Computed values

When a (10-11)-oriented surface of RuIr3 (P6_3/mmc, #194) (d_slab = 9.6 Å) is calculated with DFT (r2SCAN), the work function is 4.9 eV. We ran DFT (PBEsol) on Sc substituting for Cu in CuCNS (P63mc) (1 in 8) and found that its net spin moment of the cell is 1.999 μB and its largest spin moment on one atom is 0.511 μB.